{"formula": "Ti3Rh", "sg": "Immm, no. 71", "xc": "DFT-r2SCAN", "ε_2^inter(0.5 eV)": 78, "ε_2^inter(0.75 eV)": 52, "ε_2^inter(1 eV)": 51, "ε_2^inter(1.25 eV)": 44, "ε_2^inter(1.5 eV)": 35, "ε_2^inter(2 eV)": 26}
{"formula": "Zn2Ti3O8", "sg": "C2/m", "xc": "DFT-r2SCAN", "Pugh ratio (K/G)": 3.01, "longitudinal sound velocity [km/s]": 7.00, "v_t [km/s]": 3.36, "v_m [km/s]": 3.78, "Debye temperature (Θ_D) [K]": 504, "lower limit of lattice thermal conductivity [W/m·K]": 1.5}
{"formula": "ThNi4Cd", "sg": "F-43m, no. 216", "xc": "DFT-r2SCAN", "Re ε_r at 633 nm wavelength": -1.9, "imaginary part of the dielectric constant at a wavelength of 633 nm": 20}
{"formula": "Ba2BiAs", "sg": "Cmcm, no. 63", "xc": "r2SCAN+rVV10", "ρλ product along the least favorable axis [×10⁻¹⁶ Ω m²]": 323}